Relaxed structures from a DFT study of interstitial O near the interface of amorphous Al2O3 on amorphous SiO2

They can include metastable forms and reference structures, such as a clean host or a free molecule. Learned potentials proposed many of the starting structures, and made any amorphous part.

A periodic cell (Al52O149Si35), relaxed in r2SCAN:
236
Lattice="11 0 0 0 11 0 0 0 24.3453" pbc="T T T"
Al 2.405 8.345 0.011
Al 5.357 0.953 0.15
Al 2.563 2.844 0.067
O 2.848 6.291 0.097
Si 7.193 7.377 0.193
O 1.095 1.9 0.335
O 4.217 8.623 0.32
Si 8.946 5.106 0.382
Al 6.023 4.745 0.548
O 4.097 2.113 0.567
O 2.413 10.219 0.59
Al 0.927 0.165 0.742
Al 10.561 2.759 0.802
O 9.473 1.5 1.149
O 7.687 4.306 1.099
O 6.139 6.488 1.111
Al 9.902 7.704 1.224
O 8.147 8.263 1.215
O 2.622 3.74 1.619
O 9.597 5.977 1.627
Al 3.879 9.917 1.593
O 5.198 0.068 1.706
O 1.882 7.922 1.669
Al 2.397 6.223 1.836
O 5.47 4.068 2.057
Al 4.119 3.017 2.285
O 10.937 3.49 2.367
Al 8.542 1.249 2.545
O 0.674 10.834 2.502
O 10.55 8.493 2.592
Al 5.511 6.742 2.817
Al 7.462 9.066 2.789
O 7.55 10.805 2.752
O 1.242 5.458 2.939
O 5.853 8.429 2.889
Al 1.292 9.133 2.861
Al 7.153 4.062 2.975
Al 10.341 5.088 3
O 3.781 6.366 2.99
O 7.109 2.228 3.082
Al 1.561 3.641 3.089
Al 5.961 0.79 3.21
O 3.101 9.794 3.163
O 4.447 1.827 3.564
O 8.774 4.331 3.682
Al 0.343 0.854 3.902
O 9.635 1.363 3.95
O 1.658 2.019 3.917
O 6.362 5.584 3.906
O 3.157 3.907 4.037
O 8.412 8.4 4.086
O 10.141 6.254 4.287
Al 10.212 7.98 4.336
Al 3.227 5.593 4.524
O 0.97 8.58 4.532
Al 3.895 10.251 4.658
O 5.591 10.765 4.658
Al 3.235 2.266 4.925
Al 9.131 5.2 5.346
Al 9.428 2.418 5.37
O 10.874 3.4 5.39
O 1.726 6.084 5.357
O 0.271 10.918 5.458
O 3.029 0.512 5.58
O 3.546 8.799 5.625
Al 6.21 5.956 5.734
O 4.36 5.77 5.812
Al 7.893 8.222 5.794
O 7.979 6.394 5.967
Al 1.851 8.421 6
O 8.364 3.657 6.052
O 7.984 10.049 6.119
Al 6.5 0.023 6.215
O 6.098 7.742 6.162
O 9.843 8.344 6.199
Al 9.701 10.461 6.43
Al 1.616 0.203 6.58
O 6.523 1.668 6.59
O 3.453 3.026 6.581
O 1.915 6.797 6.637
O 9.516 1.274 6.705
O 10.266 5.527 6.752
Al 4.713 8.518 6.9
Al 0.015 4.002 7.005
O 6.061 4.595 6.972
Al 7.086 3.173 7.125
Al 4.299 4.575 7.244
O 5.586 9.999 7.264
O 1.686 9.594 7.379
O 1.286 1.493 7.703
O 1.558 4.264 7.739
Al 9.813 6.947 7.66
Al 2.538 2.82 8.238
O 10.107 10.527 8.178
Al 10.508 1.362 8.31
Al 1.808 5.906 8.259
O 10.14 3.159 8.354
O 3.59 5.829 8.448
O 8.729 8.156 8.531
O 3.977 8.756 8.538
O 0.344 6.966 8.648
O 8.656 5.727 8.763
O 7.356 3.307 8.93
O 4.283 3.507 8.892
Al 2.422 9.425 9.027
Al 5.688 9.627 9.006
Al 8.917 9.754 9.213
Al 8.971 4.079 9.318
O 7.3 10.418 9.328
Al 7.724 7.039 9.434
O 5.033 0.129 9.73
O 6.194 7.94 9.659
Al 5.82 3.637 9.795
O 1.923 2.768 9.942
O 2.414 10.89 9.993
O 10.822 1.083 10.167
Al 3.763 5.368 10.221
O 1.741 5.527 10.163
O 1.904 8.249 10.339
O 5.607 5.271 10.427
Al 0.629 6.967 10.39
Al 6.652 0.666 10.521
Al 1.566 1.276 10.814
O 9.515 9.908 10.821
O 8.276 1.26 10.925
O 9.765 4.208 10.882
O 5.893 2.421 11.099
Al 4.012 10.864 11.131
Si 9.641 0.454 11.191
O 7.766 6.786 11.175
O 4.011 6.901 11.183
Al 1.483 3.977 11.265
Al 5.865 6.997 11.262
O 10.302 7.352 11.337
O 3.291 4.193 11.683
Si 2.937 8.028 11.657
O 3.679 9.371 11.931
O 5.801 10.944 11.96
O 3.075 1.032 12.073
O 0.925 2.407 12.198
O 7.569 4.004 12.215
Si 9.008 7.114 12.227
Si 9.147 4.32 12.381
Si 6.412 2.989 12.588
O 0.873 5.019 12.558
O 10.179 0.647 12.706
O 1.968 7.411 12.775
O 5.993 7.797 12.827
O 9.205 5.765 13.088
O 8.548 8.302 13.205
Si 10.764 2.034 13.315
O 5.284 3.897 13.32
Si 3.68 4.056 13.286
O 9.712 3.224 13.395
Si 6.07 0.285 13.521
O 6.837 1.73 13.516
Si 1.606 6.015 13.565
Si 3.213 1.143 13.708
Si 7.049 8.455 13.845
O 3.078 2.729 14.013
O 3.036 5.341 14.038
O 4.628 0.551 14.2
O 6.849 10.055 14.173
O 2.099 0.235 14.431
O 0.638 6.418 14.766
O 0.132 1.77 14.858
O 7.037 7.738 15.288
Si 1.033 0.646 15.586
O 0.207 10.386 16.121
Si 10.949 6.527 16.208
O 9.764 5.444 16.445
O 10.317 8.002 16.435
O 1.822 1.298 16.81
Si 6.848 7.838 16.88
O 5.375 7.26 17.212
Si 10.667 9.354 17.245
O 1.112 6.276 17.289
O 7.056 9.412 17.341
O 8.128 1.185 17.611
O 7.78 6.731 17.604
O 1.685 3.729 17.653
Si 8.823 5.517 17.774
O 3.18 8.299 17.88
O 8.176 4.012 17.967
O 9.425 9.982 18.042
Si 1.854 2.207 18.124
Si 7.942 10.588 18.09
Si 1.841 5.22 18.248
O 3.4 5.666 18.256
Si 4.195 7.09 18.265
O 0.708 9.007 18.416
Si 7.995 2.517 18.603
O 3.285 2 18.857
O 9.748 6.043 19.002
Si 2.203 8.984 18.963
O 0.732 1.692 19.2
O 2.649 10.493 19.217
O 6.512 2.287 19.251
O 7.285 10.767 19.572
O 1.11 5.195 19.703
O 4.72 7.259 19.803
Si 3.325 0.768 19.913
O 9.047 2.417 19.857
O 4.827 0.4 20.236
Si 6.33 0.947 20.171
Si 10.675 5.706 20.288
O 2.34 8.098 20.315
Si 0.783 1.355 20.805
Si 3.673 7.5 21.026
O 9.733 4.675 21.093
O 2.368 1.176 21.181
Si 9.578 3.105 21.242
O 10.951 0.061 21.271
O 0.012 6.81 21.381
O 0.069 2.565 21.595
O 6.629 1.324 21.681
O 3.391 6.151 21.852
O 4.332 8.589 22.019
O 9.915 8.929 22.15
O 8.563 2.808 22.459
Si 10.108 10.474 22.546
Si 0.044 7.849 22.603
O 8.678 0.192 22.741
Si 7.719 1.481 22.846
O 1.553 8.36 22.875
O 2.561 3.976 23.141
Si 3.449 5.307 23.227
Si 5.081 9.108 23.323
O 5.131 10.682 23.36
O 6.509 8.338 23.476
O 4.983 4.884 23.567
O 8.09 6.204 23.834
O 10.862 10.485 23.956
O 10.577 7.322 24.059
O 6.885 1.696 24.207
O 10.06 4.133 24.184

A periodic cell (Al52O149Si35), relaxed in r2SCAN:
236
Lattice="11 0 0 0 11 0 0 0 24.3453" pbc="T T T"
Al 2.432 8.293 0.041
O 2.926 6.329 0.106
Al 5.307 1.042 0.208
Al 2.586 2.989 0.174
Si 7.186 7.408 0.226
O 4.242 8.636 0.337
O 1.163 1.978 0.409
Si 8.985 5.144 0.434
Al 6.065 4.773 0.594
O 2.426 10.196 0.63
Al 0.996 0.219 0.749
O 4.079 2.225 0.711
Al 10.604 2.831 0.786
O 6.135 6.52 1.146
O 9.489 1.602 1.151
O 7.73 4.345 1.179
Al 9.904 7.706 1.246
O 8.151 8.278 1.247
Al 3.909 9.919 1.609
O 5.178 0.123 1.744
O 2.642 4.007 1.685
O 9.659 5.98 1.695
O 1.873 7.855 1.68
Al 2.475 6.142 1.866
O 5.508 4.138 2.127
O 0.036 3.657 2.273
Al 4.098 3.186 2.441
Al 8.544 1.279 2.514
O 0.688 10.849 2.493
O 10.533 8.562 2.577
O 7.542 10.85 2.732
Al 1.309 9.131 2.819
Al 7.443 9.112 2.78
Al 5.513 6.769 2.864
O 5.836 8.47 2.89
Al 7.196 4.097 3.006
O 7.14 2.265 3.13
Al 10.404 5.104 3.134
O 3.797 6.41 3.077
Al 5.952 0.846 3.231
O 1.393 5.608 3.227
O 3.105 9.786 3.165
Al 1.528 3.701 3.259
O 4.478 1.902 3.625
O 8.835 4.266 3.786
Al 0.358 0.838 3.906
O 9.646 1.375 3.92
O 1.688 1.995 3.887
O 6.474 5.646 3.933
O 3.166 3.942 4.111
O 8.38 8.468 4.096
O 10.03 6.362 4.291
Al 10.188 8.073 4.31
O 0.975 8.57 4.49
Al 2.969 5.711 4.588
Al 3.891 10.245 4.655
O 5.583 10.788 4.659
O 0.443 4.157 4.766
Al 3.236 2.259 4.95
Al 9.262 2.346 5.346
Al 9.059 5.282 5.348
O 0.255 10.892 5.451
O 3.018 0.497 5.588
O 10.961 3.021 5.587
O 3.546 8.795 5.617
O 4.334 5.698 5.728
Al 6.157 5.979 5.73
Al 7.858 8.258 5.792
Al 1.863 8.306 5.939
O 8.444 3.694 6.144
O 7.966 6.447 6.081
O 1.961 6.564 6.063
O 6.059 7.765 6.121
O 7.966 10.062 6.144
Al 6.495 0.045 6.207
O 9.836 8.381 6.182
Al 9.701 10.422 6.434
O 6.617 1.711 6.493
Al 1.605 0.137 6.579
O 3.436 2.995 6.615
O 9.505 1.25 6.7
O 10.269 5.47 6.696
Al 4.704 8.553 6.894
O 6.056 4.607 6.962
Al 7.094 3.207 7.147
Al 10.882 3.932 7.142
Al 4.285 4.561 7.191
O 1.674 9.495 7.34
O 5.572 10.034 7.258
Al 9.784 6.922 7.585
O 1.262 1.429 7.715
O 1.479 4.229 7.706
Al 1.805 5.947 7.753
Al 2.486 2.81 8.245
O 10.09 10.488 8.184
Al 10.499 1.29 8.344
O 3.497 5.862 8.297
O 10.064 3.073 8.439
O 0.436 6.948 8.424
O 8.742 8.112 8.518
O 3.982 8.761 8.531
O 8.691 5.67 8.752
O 7.293 3.298 8.95
O 4.208 3.58 8.907
Al 2.403 9.387 9.008
Al 5.682 9.621 9
Al 8.901 9.71 9.223
O 7.293 10.402 9.317
Al 8.912 4.03 9.395
Al 7.722 6.986 9.4
O 6.202 7.92 9.611
O 5.025 0.133 9.714
Al 5.751 3.637 9.818
O 1.892 2.727 9.942
O 2.403 10.859 9.969
Al 3.655 5.358 10.114
O 10.815 1.018 10.185
O 1.727 5.453 10.189
Al 0.652 6.872 10.205
O 1.859 8.211 10.289
O 5.554 5.284 10.364
Al 6.639 0.657 10.513
Al 1.555 1.237 10.824
O 9.479 9.871 10.835
O 8.268 1.245 10.903
O 9.761 4.15 10.912
O 5.876 2.414 11.105
O 7.744 6.715 11.131
O 3.969 6.88 11.107
O 10.281 7.236 11.143
Al 3.996 10.832 11.111
Si 9.618 0.418 11.205
Al 5.825 6.967 11.21
Al 1.481 3.954 11.283
Si 2.89 7.987 11.613
O 3.294 4.149 11.675
O 3.652 9.325 11.875
O 5.784 10.919 11.937
O 3.055 0.981 12.074
Si 9.028 7.068 12.126
O 0.906 2.357 12.205
O 7.569 3.987 12.228
Si 9.152 4.292 12.409
Si 6.406 2.975 12.596
O 0.87 4.941 12.62
O 10.134 0.623 12.723
O 1.953 7.376 12.757
O 5.995 7.771 12.774
O 9.236 5.762 13.052
O 8.565 8.263 13.103
Si 10.748 2.002 13.329
O 5.286 3.886 13.326
Si 3.678 4.039 13.273
O 9.698 3.196 13.43
Si 6.072 0.251 13.497
O 6.833 1.699 13.5
Si 1.607 5.988 13.568
Si 3.216 1.114 13.71
Si 7.075 8.419 13.777
O 3.092 2.701 14.004
O 3.048 5.327 14.034
O 6.88 10.021 14.11
O 4.634 0.508 14.185
O 2.114 0.223 14.468
O 0.653 6.427 14.773
O 0.122 1.732 14.867
O 7.066 7.726 15.237
Si 1.049 0.648 15.618
Si 10.964 6.542 16.212
O 0.25 10.386 16.185
O 10.32 8.012 16.447
O 9.788 5.447 16.451
O 1.821 1.355 16.822
Si 6.866 7.85 16.83
O 5.38 7.311 17.181
O 1.131 6.316 17.294
Si 10.678 9.348 17.285
O 7.091 9.425 17.286
O 8.143 1.196 17.622
O 7.778 6.733 17.567
O 1.716 3.784 17.676
Si 8.826 5.526 17.765
O 3.197 8.357 17.9
O 8.174 4.022 17.964
Si 1.858 2.258 18.14
O 9.434 9.987 18.072
Si 7.949 10.593 18.081
Si 1.861 5.276 18.269
O 3.418 5.73 18.285
Si 4.222 7.15 18.263
O 0.702 8.972 18.464
Si 7.996 2.529 18.61
O 3.283 2.03 18.877
O 9.736 6.064 19.001
Si 2.205 9.007 18.992
O 0.723 1.767 19.212
O 2.601 10.534 19.232
O 6.513 2.288 19.257
O 7.252 10.757 19.547
O 1.116 5.261 19.717
O 4.773 7.327 19.795
Si 3.304 0.795 19.93
O 9.043 2.45 19.869
O 4.806 0.411 20.241
Si 6.316 0.943 20.166
Si 10.669 5.755 20.291
O 2.385 8.129 20.345
Si 0.76 1.397 20.81
Si 3.739 7.551 21.032
O 9.746 4.712 21.102
O 10.91 0.097 21.232
O 2.344 1.207 21.194
Si 9.559 3.146 21.256
O 10.976 6.883 21.37
O 0.039 2.584 21.633
O 6.626 1.293 21.681
O 3.49 6.193 21.861
O 4.374 8.653 22.028
O 9.914 8.992 22.217
O 8.506 2.866 22.447
Si 0.032 7.883 22.627
Si 10.116 10.548 22.556
O 8.686 0.261 22.797
Si 7.691 1.526 22.856
O 1.549 8.355 22.919
O 2.61 4.032 23.172
Si 3.526 5.347 23.235
Si 5.093 9.166 23.353
O 5.1 10.743 23.432
O 6.525 8.394 23.512
O 5.047 4.893 23.593
O 8.086 6.22 23.896
O 10.929 10.625 23.924
O 10.544 7.322 24.066
O 6.838 1.771 24.208
O 10.054 4.174 24.152

A periodic cell (Al52O149Si35, charge +1, net moment 1 μB), relaxed in r2SCAN:
236
Lattice="11 0 0 0 11 0 0 0 24.3453" pbc="T T T"
Al 5.378 1.142 0.049
Al 2.4 2.876 0.048
O 0.844 2.05 0.187
Si 6.995 7.554 0.249
O 3.911 9.028 0.223
O 4.035 2.216 0.439
Si 8.761 5.313 0.407
O 3.029 6.127 0.352
Al 5.873 4.926 0.598
O 2.113 10.668 0.652
Al 10.415 2.961 0.755
Al 0.403 0.441 0.885
Al 9.803 7.876 1.135
O 7.538 4.492 1.165
O 5.938 6.667 1.174
O 8.03 8.432 1.204
O 9.633 1.464 1.272
O 1.783 8.184 1.54
Al 3.664 10.332 1.504
O 5.135 0.3 1.664
O 2.449 3.534 1.724
O 9.399 6.181 1.658
Al 2.316 6.513 1.869
Al 4.049 2.992 2.126
O 5.314 4.162 2.067
O 10.744 3.661 2.336
O 10.482 8.598 2.534
Al 8.516 1.355 2.604
O 0.451 10.956 2.629
O 1.099 5.638 2.798
Al 7.413 9.178 2.803
Al 1.213 9.314 2.821
O 7.499 10.93 2.795
Al 10.219 5.275 2.95
Al 5.331 6.916 2.904
O 7.066 2.366 3.041
Al 7.032 4.223 2.98
O 5.816 8.562 3.011
Al 1.382 3.79 3.125
O 3.014 10.026 3.105
Al 5.891 0.961 3.191
O 3.579 6.631 3.202
O 4.324 2.021 3.583
O 8.626 4.506 3.775
O 6.233 5.697 3.882
O 1.474 2.123 3.952
Al 0.207 0.941 4.054
O 9.486 1.483 4.125
O 8.404 8.455 4.062
Al 10.206 8.075 4.243
O 2.742 4.154 4.281
O 10.159 6.359 4.344
O 0.988 8.593 4.441
Al 3.837 10.398 4.607
O 5.536 10.951 4.649
Al 3.017 5.807 4.731
Al 3.022 2.43 4.922
O 10.939 4.054 4.97
Al 9.171 5.262 5.373
O 3.561 8.894 5.531
O 0.239 10.875 5.503
O 2.956 0.616 5.556
Al 8.825 2.026 5.668
Al 6.141 5.955 5.702
Al 7.796 8.187 5.71
O 4.353 5.716 5.834
O 0.122 3.127 5.907
O 7.911 6.38 5.939
Al 1.898 8.367 5.896
Al 6.569 0.044 6.123
O 1.942 6.609 6.067
O 6.046 7.772 6.093
O 7.999 9.992 6.111
O 7.092 1.747 6.196
O 9.926 8.411 6.163
O 8.713 3.668 6.382
Al 9.745 10.298 6.529
Al 1.616 0.172 6.595
O 3.272 3.085 6.623
Al 4.724 8.645 6.813
O 9.573 1.074 6.888
O 6.065 4.499 6.92
O 10.169 5.62 6.909
Al 4.273 4.505 7.243
O 5.608 10.115 7.205
Al 7.21 3.258 7.289
O 1.742 9.519 7.32
Al 10.423 3.984 7.504
Al 10.107 7.234 7.517
O 1.244 1.376 7.793
Al 1.754 5.888 7.754
O 1.174 4.234 7.872
Al 2.323 2.856 8.275
O 3.422 5.76 8.319
O 10.13 10.24 8.291
Al 10.54 1.111 8.482
O 0.608 7.099 8.456
O 4.059 8.749 8.47
O 8.849 7.806 8.626
O 9.91 2.798 8.698
O 4.119 3.48 8.879
O 7.023 2.757 8.964
O 8.341 4.975 9.05
Al 2.492 9.399 8.999
Al 5.774 9.556 8.956
O 7.382 10.348 9.222
Al 8.899 9.483 9.326
Al 7.748 6.588 9.379
O 6.314 7.812 9.522
O 5.125 0.106 9.633
Al 5.614 3.527 9.8
Al 8.743 3.42 9.925
O 1.813 2.726 9.998
O 2.534 10.871 9.953
Al 3.616 5.342 10.165
Al 6.735 0.736 10.312
O 10.953 0.8 10.283
O 5.551 5.219 10.283
O 1.708 5.482 10.275
Al 0.736 6.944 10.265
O 1.946 8.273 10.328
O 8.449 1.395 10.656
Al 1.672 1.209 10.888
O 10.177 3.97 11.04
O 9.316 9.863 10.954
O 5.878 2.389 11.13
O 7.776 6.658 11.144
O 4.035 6.891 11.076
Al 4.14 10.845 11.069
Si 9.651 0.394 11.228
Al 5.883 6.964 11.161
O 10.312 7.224 11.157
Al 1.301 3.945 11.293
O 3.34 4.145 11.629
Si 2.997 8.018 11.629
O 6.004 10.947 11.82
O 7.881 3.78 11.87
O 3.79 9.347 11.866
O 3.202 1.01 12.026
Si 9.047 7.026 12.133
O 0.961 2.241 12.317
Si 6.566 2.999 12.499
Si 9.415 4.236 12.461
O 0.951 4.898 12.746
O 2.04 7.367 12.738
O 6.042 7.794 12.717
O 9.992 0.657 12.774
O 9.27 5.704 13.049
O 5.515 4.032 13.17
Si 3.864 4.084 13.182
O 8.606 8.176 13.159
Si 6.246 0.272 13.393
O 6.992 1.744 13.428
Si 10.78 1.93 13.42
O 9.78 3.181 13.59
Si 1.76 5.98 13.593
Si 3.387 1.15 13.66
Si 7.098 8.412 13.766
O 3.365 2.739 13.955
O 3.243 5.361 13.968
O 7.011 10.035 14.042
O 4.802 0.503 14.075
O 2.273 0.267 14.409
O 0.86 6.432 14.828
O 0.177 1.602 14.931
O 6.966 7.741 15.23
Si 1.206 0.557 15.598
O 0.446 10.247 16.099
Si 0.097 6.465 16.234
O 9.9 5.379 16.394
O 10.44 7.925 16.472
O 1.981 1.242 16.81
Si 6.891 7.791 16.843
Si 10.78 9.303 17.233
O 1.208 6.163 17.35
O 5.466 7.175 17.31
O 7.126 9.361 17.317
O 8.196 1.148 17.539
O 7.896 6.688 17.467
Si 8.914 5.463 17.691
O 1.668 3.603 17.794
O 8.252 3.965 17.87
O 3.193 8.111 17.875
O 9.511 9.975 17.942
Si 8.018 10.555 18.033
Si 1.91 2.067 18.179
Si 1.909 5.109 18.329
O 3.484 5.516 18.324
Si 4.252 6.962 18.322
Si 8.07 2.483 18.523
O 0.769 9.018 18.462
Si 2.279 8.895 18.942
O 3.324 1.925 18.954
O 9.795 5.958 18.966
O 2.9 10.354 19.138
O 0.804 1.367 19.177
O 6.58 2.263 19.16
O 7.381 10.762 19.529
O 9.121 2.387 19.79
O 1.164 5.167 19.775
Si 3.425 0.637 19.935
O 4.711 7.19 19.879
Si 6.429 0.954 20.12
O 4.944 0.389 20.296
Si 10.694 5.65 20.277
O 2.322 8.055 20.325
Si 0.849 1.217 20.814
O 9.754 4.618 21.095
Si 3.658 7.529 21.074
O 2.408 0.907 21.2
Si 9.734 3.031 21.159
O 0.289 2.617 21.374
O 10.975 6.789 21.356
O 10.883 0.126 21.511
O 6.782 1.435 21.599
O 4.263 8.764 21.938
O 3.358 6.287 22.034
O 9.823 8.892 22.132
O 8.92 2.557 22.477
Si 10.96 7.815 22.569
Si 9.995 10.393 22.659
Si 7.794 1.455 22.825
O 1.426 8.451 22.849
O 8.535 0.026 22.901
O 2.496 4.051 23.173
Si 3.451 5.334 23.334
Si 4.911 9.33 23.267
O 5.073 10.901 23.262
O 5.009 4.866 23.505
O 6.287 8.521 23.57
O 7.873 6.38 23.87
O 10.477 7.283 24.026
O 10.685 10.294 24.137
O 6.955 1.802 24.167
O 9.813 4.298 24.181
Al 2.078 8.981 24.313

A periodic cell (Al52O149Si35, charge +1, net moment 1 μB), relaxed in r2SCAN:
236
Lattice="11 0 0 0 11 0 0 0 24.3453" pbc="T T T"
Al 2.401 2.874 0.05
Al 5.376 1.139 0.051
O 0.845 2.047 0.189
Si 6.995 7.552 0.249
O 3.912 9.023 0.228
O 4.034 2.215 0.441
Si 8.762 5.311 0.407
O 3.027 6.127 0.351
Al 5.874 4.923 0.598
O 2.115 10.664 0.653
Al 10.417 2.959 0.757
Al 0.406 0.439 0.886
Al 9.803 7.875 1.136
O 7.539 4.489 1.166
O 5.938 6.665 1.175
O 8.03 8.43 1.205
O 9.634 1.463 1.273
O 1.782 8.181 1.542
Al 3.666 10.328 1.507
O 5.135 0.298 1.666
O 2.449 3.534 1.725
O 9.401 6.179 1.658
Al 2.316 6.51 1.87
Al 4.049 2.991 2.127
O 5.315 4.16 2.067
O 10.745 3.66 2.337
O 10.481 8.597 2.535
Al 8.516 1.353 2.604
O 0.452 10.954 2.63
O 1.099 5.636 2.799
Al 7.412 9.177 2.803
Al 1.213 9.312 2.822
O 7.499 10.928 2.796
Al 5.331 6.914 2.904
O 7.066 2.364 3.042
Al 7.032 4.221 2.981
Al 10.219 5.274 2.951
O 5.815 8.56 3.011
Al 1.382 3.789 3.127
O 3.014 10.023 3.106
Al 5.891 0.96 3.193
O 3.58 6.629 3.202
O 4.325 2.02 3.585
O 8.626 4.505 3.776
O 6.234 5.695 3.883
O 1.475 2.121 3.954
Al 0.208 0.94 4.055
O 9.486 1.481 4.125
O 8.403 8.454 4.063
Al 10.206 8.074 4.244
O 2.742 4.153 4.283
O 10.159 6.358 4.345
O 0.987 8.591 4.442
Al 3.838 10.396 4.608
Al 3.016 5.806 4.731
O 5.536 10.949 4.651
Al 3.022 2.428 4.923
O 10.941 4.052 4.971
Al 9.171 5.261 5.374
O 3.561 8.892 5.532
O 0.239 10.873 5.504
O 2.956 0.614 5.557
Al 8.825 2.025 5.669
Al 6.141 5.954 5.702
Al 7.795 8.186 5.711
O 4.353 5.715 5.834
O 0.12 3.125 5.908
O 7.91 6.379 5.94
Al 1.898 8.366 5.897
Al 6.569 0.043 6.124
O 1.942 6.607 6.068
O 6.046 7.771 6.094
O 7.998 9.991 6.112
O 7.093 1.746 6.197
O 9.926 8.409 6.163
O 8.713 3.667 6.383
Al 9.745 10.297 6.53
Al 1.615 0.171 6.595
O 3.272 3.083 6.624
Al 4.723 8.643 6.814
O 9.573 1.073 6.888
O 6.064 4.498 6.92
O 10.169 5.618 6.909
Al 4.272 4.504 7.243
O 5.607 10.114 7.205
Al 7.21 3.257 7.289
O 1.741 9.518 7.321
Al 10.423 3.983 7.504
Al 10.107 7.233 7.517
O 1.243 1.376 7.793
Al 1.754 5.886 7.755
O 1.174 4.233 7.872
Al 2.322 2.855 8.276
O 3.422 5.759 8.319
O 10.129 10.239 8.291
Al 10.54 1.11 8.483
O 0.608 7.098 8.456
O 4.059 8.748 8.471
O 8.848 7.805 8.626
O 9.91 2.797 8.698
O 4.118 3.479 8.88
O 7.023 2.756 8.965
O 8.34 4.974 9.05
Al 2.492 9.399 9
Al 5.774 9.555 8.956
O 7.381 10.347 9.223
Al 8.899 9.482 9.326
Al 7.747 6.586 9.379
O 6.314 7.811 9.522
O 5.125 0.105 9.633
Al 5.613 3.527 9.801
Al 8.743 3.419 9.926
O 1.812 2.725 9.998
O 2.534 10.871 9.953
Al 3.616 5.342 10.165
Al 6.735 0.735 10.313
O 10.952 0.799 10.283
O 5.551 5.218 10.283
O 1.708 5.481 10.275
Al 0.736 6.943 10.265
O 1.945 8.272 10.328
O 8.448 1.394 10.656
Al 1.671 1.208 10.889
O 10.177 3.968 11.041
O 9.316 9.862 10.954
O 5.877 2.388 11.131
O 7.776 6.657 11.144
O 4.035 6.89 11.076
Al 4.14 10.844 11.07
Si 9.65 0.393 11.228
Al 5.883 6.963 11.161
O 10.311 7.223 11.156
Al 1.301 3.944 11.294
O 3.34 4.145 11.629
Si 2.997 8.017 11.629
O 6.003 10.947 11.82
O 7.881 3.779 11.87
O 3.789 9.346 11.866
O 3.201 1.009 12.027
Si 9.047 7.025 12.133
O 0.96 2.24 12.318
Si 6.566 2.998 12.499
Si 9.415 4.235 12.462
O 0.951 4.897 12.746
O 2.039 7.367 12.738
O 6.041 7.794 12.715
O 9.99 0.656 12.774
O 9.27 5.704 13.049
O 5.515 4.032 13.17
Si 3.864 4.084 13.182
O 8.606 8.175 13.158
Si 6.245 0.272 13.394
O 6.992 1.744 13.428
Si 10.779 1.928 13.42
O 9.78 3.18 13.591
Si 1.759 5.98 13.593
Si 3.388 1.15 13.661
Si 7.098 8.412 13.765
O 3.366 2.739 13.956
O 3.242 5.361 13.968
O 7.012 10.035 14.042
O 4.802 0.502 14.076
O 2.274 0.268 14.41
O 0.858 6.431 14.828
O 0.174 1.597 14.931
O 6.964 7.74 15.229
Si 1.206 0.556 15.599
O 0.451 10.241 16.099
Si 0.095 6.465 16.234
O 9.9 5.377 16.395
O 10.435 7.924 16.469
O 1.976 1.243 16.812
Si 6.89 7.792 16.841
Si 10.78 9.3 17.232
O 5.465 7.18 17.309
O 7.127 9.362 17.314
O 1.207 6.169 17.35
O 8.194 1.15 17.538
O 7.894 6.687 17.464
Si 8.912 5.464 17.691
O 1.674 3.608 17.789
O 8.251 3.966 17.874
O 3.195 8.121 17.879
O 9.512 9.979 17.937
Si 8.018 10.556 18.03
Si 1.911 2.072 18.178
Si 1.909 5.113 18.328
O 3.482 5.523 18.325
Si 4.251 6.969 18.323
Si 8.068 2.483 18.524
O 0.764 9.01 18.463
Si 2.274 8.896 18.947
O 3.327 1.927 18.95
O 9.794 5.965 18.965
O 0.804 1.381 19.182
O 6.58 2.263 19.164
O 2.882 10.358 19.15
O 7.382 10.761 19.527
O 9.12 2.385 19.79
O 1.16 5.165 19.772
Si 3.423 0.642 19.936
O 4.712 7.194 19.88
Si 6.427 0.95 20.119
O 4.942 0.383 20.288
Si 10.692 5.652 20.276
O 2.32 8.05 20.326
Si 0.851 1.228 20.819
O 9.746 4.621 21.09
Si 3.657 7.527 21.075
O 2.412 0.925 21.204
Si 9.728 3.034 21.16
O 0.283 2.623 21.383
O 10.975 6.787 21.358
O 10.892 0.129 21.514
O 6.777 1.424 21.601
O 4.258 8.761 21.942
O 3.36 6.282 22.032
O 9.829 8.895 22.127
O 8.908 2.564 22.474
Si 10.961 7.815 22.569
Si 10.001 10.395 22.658
Si 7.792 1.454 22.825
O 8.541 0.03 22.899
O 1.428 8.446 22.851
O 2.496 4.048 23.174
Si 3.451 5.332 23.334
Si 4.91 9.326 23.27
O 5.07 10.898 23.265
O 5.008 4.864 23.506
O 6.287 8.518 23.57
O 7.872 6.378 23.871
O 10.474 7.285 24.024
O 10.688 10.293 24.137
O 6.954 1.798 24.168
O 9.815 4.296 24.182
Al 2.08 8.977 24.315
